[r²SCAN] scandium zinc oxide (Sc3ZnO) (space group Pm-3m), (211) face: work function φ = 3.58 eV
[r²SCAN] (010) intermetallic LiZn3Ga surface (space group P21/m): surface energy = 0.76 J m-2
[r²SCAN] Er2CuGa (space group P4/mmm): electron-phonon resistivity at 300 K = 36.9 uOhm cm
[r²SCAN+rVV10] intermetallic Pt8Au (space group Immm): heat of formation = 0.03 eV/atom
[r²SCAN, for the best-conducting or the mean polarisation] barium chromium sulfide (Ba3CrS5) (space group P63/mcm): photon energy at which the interband ε2 reaches 1 for the best-conducting or the mean polarization = 1.12 eV, lowest plasmon energy for the most conductive or the average polarisation = 1.68 eV
[r²SCAN] zinc blende ZnS: largest principal value of the r2SCAN BTE lattice thermal conductivity tensor at 300 K = 36.06 W/(m·K), increase in κL from natural abundance to isotopically pure at 300 K in r2SCAN = 12.53 %
[r²SCAN] ZrTi3Al4 (space group P4/mmm): heat of formation = -0.43 eV/atom
[HSE] Ag3PSe4 (space group Pmn21): theoretical energy band gap = 1.31 eV
[r²SCAN] ScIrSb (space group Pnma): heat of formation = -0.89 eV/atom
[r²SCAN] barium indium germanide (BaIn2Ge2) (space group P-3m1): product λ⟨ω²⟩ of EPC constant and mean square phonon frequency in r2SCAN, with any SOC correction = 25 meV², r2SCAN logarithmically averaged phonon energy ħω_log, with the spin-orbit coupling correction if any = 9.6 meV
[r²SCAN+U] dysprosium manganese technetium oxide (Dy2MnTcO6) (space group P21/c) (remark: 4f levels left out): theoretical Eg (direct) = 1.41 eV
[r²SCAN+DMFT at 600 K with no U on the anions, paramagnetic, at long wavelengths] ScCrO3 (space group R3c), double counting: following, bands: r2scan, kelvin: 600, wavelength: 633: long-wavelength index of refraction from dynamical mean-field theory = 2.256
[GGA-PBEsol] HfGeO4 (space group I41/a), window: 120 400: Raman shift of the strongest line from 120 to 400 cm⁻¹ = 381 cm-1, Raman scattering efficiency of the strongest peak in the 120–400 cm⁻¹ range = 98.8 10⁻⁹ per cm and steradian, total Raman efficiency S_tot in the 120–400 cm⁻¹ window without LO lines = 229.7 10⁻⁹ per cm and steradian, Raman area ratio A_peak/A_total (strongest peak within 120–400 cm⁻¹ over full spectrum) = 16 %, highest Γ-point phonon frequency without LO–TO splitting = 770 cm-1
[isotropic Eliashberg theory in r²SCAN] La4P3Br (space group R-3m): superconducting transition temperature from isotropic Eliashberg theory = 0.6 K
[r²SCAN] intermetallic SrCuSn2 (space group Cmcm): density ρ = 6.33 g/cc, decomposition energy ΔEd (compound minus competing phases) = -6 meV/atom, atomization energy per atom = 3.50 eV/atom, density of states at the Fermi level = 0.33 per eV per atom
[HSE] cesium palladium selenide (Cs2Pd3Se4) (space group Fmmm): total magnetic moment per atom = 0.00 Bohr magnetons per atom
[r²SCANh] monoclinic Cu2SiS3 (space group Cc): static εr = 8.8
[HSE06, with r²SCAN's spin-orbit correction] NbSeSCl2 (space group P-1): theoretical energy gap of the photodiode's absorbing layer = 2.27 eV
[r²SCAN+rVV10] Hf2Sb3Te (space group Cm): heat of formation = -0.60 eV/atom
[r²SCAN] (010) intermetallic Sc6Fe2Cd surface (space group Immm): surface energy = 1.44 J m-2
[r²SCAN] ZnIn2SeS3 (space group P1), (100) surface (remark: may be polar): surface energy = 0.52 J m-2
[r²SCAN] Sc2CoZn (space group Fm-3m): volume = 17.1 Å³/atom
[r²SCAN+rVV10] La4Te3S (space group R-3m): average interband ε2 from 800 to 2500 nm = 20.0, average C_abs/V of a small sphere in water (λ = 700–1350 nm) = 21.5 μm² per μm³, average C_abs/V of a small sphere in water (λ = 400–700 nm) = 20.4 μm² per μm³
[r²SCAN+rVV10] potassium bismuth sulfide (KBi5S8) (space group Cm): total magnetic moment per atom = 0.00 Bohr magnetons per atom